[DFT (r2SCAN)] RuSbO4 in No. 109: density = 7.04 g/cc, cohesive energy per atom = 4.72 eV/atom